Simulation summary

We ran DD-r2SCAN on a silicon–zinc defect pair (Si_Ga–Zn_Ga) in InGaZnO4 in P2/m (no cation disorder, net spin moment per supercell 1 μB in charge state +1 and 0 μB in charge state 0) (remark: such values missed their lab check) and found that its lattice relaxation energy in charge state +1, starting from the relaxed structure of charge state 0 is 0.88 eV, its S (q = +1, from the q = 0 geometry) is 27, its effective vibrational quantum ħΩ at charge +1 along the generalized coordinate Q between charge states +1 and 0 is 26 meV, its lattice relaxation energy in charge state 0, starting from the relaxed structure of charge state +1 is 1.30 eV, its S (q = 0, from the q = +1 geometry) is 37 and its effective vibrational quantum ħΩ at charge 0 along the generalized coordinate Q between charge states +1 and 0 is 31 meV.
We ran DFT-HSE06 on a titanium–vacancy defect pair (Ti_Si–V_N) in beta-Si3N4 (3-coordinate N site, mean N–Si bond length 1.73 Å, spin-only moments 0 μB (charge -1) and 1 μB (charge -2), charge -2 in a higher-lying local minimum) (remark: such values missed their lab check) and found that its lattice relaxation energy in charge state -1, starting from the relaxed structure of charge state -2 is 0.64 eV, its S (q = -1, from the q = -2 geometry) is 8.7, its effective vibrational quantum ħΩ at charge -1 along the generalized coordinate Q between charge states -1 and -2 is 60 meV, its lattice relaxation energy in charge state -2, starting from the relaxed structure of charge state -1 is 0.64 eV, its S (q = -2, from the q = -1 geometry) is 8.9 and its effective vibrational quantum ħΩ at charge -2 along the generalized coordinate Q between charge states -1 and -2 is 60 meV.
We ran DD-r2SCAN on Sn on Zn's site next to interstitial H in wurtzite ZnO in P63mc (net spin 1 μB at charge +2 and 0 μB at charge +1) (remark: one charge is never the lowest (negative U); the pair isn't bound at some charges; such values missed their lab check) and found that its lattice relaxation energy in charge state +2, starting from the relaxed structure of charge state +1 is 0.89 eV, its S (q = +2, from the q = +1 geometry) is 28, its effective vibrational quantum ħΩ at charge +2 along the generalized coordinate Q between charge states +2 and +1 is 28 meV, its lattice relaxation energy in charge state +1, starting from the relaxed structure of charge state +2 is 0.92 eV, its S (q = +1, from the q = +2 geometry) is 27 and its effective vibrational quantum ħΩ at charge +1 along the generalized coordinate Q between charge states +2 and +1 is 30 meV.
When S on C's site next to interstitial N in 4H-SiC in P63mc (on the hexagonal site of C, net spin 1 μB at charge 0 and 0 μB at charge -1, in a metastable form at charge -1) is calculated with DD-r2SCAN (remark: one charge is never the lowest (negative U); such values missed their lab check), the lattice relaxation energy in charge state 0, starting from the relaxed structure of charge state -1 is 0.46 eV, the S (q = 0, from the q = -1 geometry) is 7.4, the effective vibrational quantum ħΩ at charge 0 along the generalized coordinate Q between charge states 0 and -1 is 55 meV, the lattice relaxation energy in charge state -1, starting from the relaxed structure of charge state 0 is 0.26 eV, the S (q = -1, from the q = 0 geometry) is 4.3 and the effective vibrational quantum ħΩ at charge -1 along the generalized coordinate Q between charge states 0 and -1 is 49 meV.
We ran DFT-r2SCAN on an interstitial hydrogen atom (H_i) in CdTe (overall spin moment 1 μB when the defect charge is 0, 0 μB when it is -1) (remark: one charge is never the lowest (negative U); from an extrapolated curve; such values missed their lab check) and found that its lattice relaxation energy in charge state 0, starting from the relaxed structure of charge state -1 is 0.56 eV and its lattice relaxation energy in charge state -1, starting from the relaxed structure of charge state 0 is 1.65 eV.
When a divacancy (V2) (V_C–V_C) in cubic diamond (C) (overall spin moment 1 μB when the defect charge is -1, 0 μB when it is -2) is calculated with HISS (remark: the spin is unsure; may be a broken-symmetry spin state; such values missed their lab check), the lattice relaxation energy in charge state -1, starting from the relaxed structure of charge state -2 is 0.11 eV, the S (q = -1, from the q = -2 geometry) is 1.3, the effective vibrational quantum ħΩ at charge -1 along the generalized coordinate Q between charge states -1 and -2 is 86 meV, the lattice relaxation energy in charge state -2, starting from the relaxed structure of charge state -1 is 0.10 eV, the S (q = -2, from the q = -1 geometry) is 1.2 and the effective vibrational quantum ħΩ at charge -2 along the generalized coordinate Q between charge states -1 and -2 is 83 meV.
When a vanadium atom occupying a magnesium lattice site in MgO (overall spin moment 2 μB when the defect charge is +1, 3 μB when it is 0) is calculated with DFT-r2SCAN (remark: such values missed their lab check), the lattice relaxation energy in charge state +1, starting from the relaxed structure of charge state 0 is 1.22 eV, the S (q = +1, from the q = 0 geometry) is 15, the effective vibrational quantum ħΩ at charge +1 along the generalized coordinate Q between charge states +1 and 0 is 77 meV, the lattice relaxation energy in charge state 0, starting from the relaxed structure of charge state +1 is 1.28 eV, the S (q = 0, from the q = +1 geometry) is 16 and the effective vibrational quantum ħΩ at charge 0 along the generalized coordinate Q between charge states +1 and 0 is 76 meV.
We ran HISS on Y on Zr's site in HfZrO4 in Pc (net spin 2 μB at charge +1 and 1 μB at charge 0) (remark: the same atoms are lower as another defect; such values missed their lab check) and found that its lattice relaxation energy in charge state +1, starting from the relaxed structure of charge state 0 is 1.29 eV, its S (q = +1, from the q = 0 geometry) is 36, its effective vibrational quantum ħΩ at charge +1 along the generalized coordinate Q between charge states +1 and 0 is 31 meV, its lattice relaxation energy in charge state 0, starting from the relaxed structure of charge state +1 is 1.39 eV, its S (q = 0, from the q = +1 geometry) is 37 and its effective vibrational quantum ħΩ at charge 0 along the generalized coordinate Q between charge states +1 and 0 is 33 meV.